DFT results

- cubic perovskite NbBaO3: PBEsol+DMFT largest lasting moment of a d shell in the paramagnet 0.197 μB, largest instantaneous moment of a d shell 1.488 μB, mass enhancement of the quasiparticles 1.245
- GaNi4FeMnSi (space group P4/mmm), periodic 1/1 multilayer: PBEsol+DMFT largest lasting moment of a d shell in the paramagnet 3.350 μB, largest instantaneous moment of a d shell 3.534 μB
- rock-salt VC (space group Fm-3m): PBEsol+DMFT largest lasting moment of a d shell in the paramagnet 0.120 μB, largest instantaneous moment of a d shell 1.723 μB, mass enhancement of the quasiparticles 1.179
- Ti-W-Mn-Co compound Ti2W4MnCo (space group P21/m), periodic 2/2 multilayer: PBEsol+DMFT largest lasting moment of a d shell in the paramagnet 0.541 μB, largest instantaneous moment of a d shell 1.908 μB, mass enhancement of the quasiparticles 1.404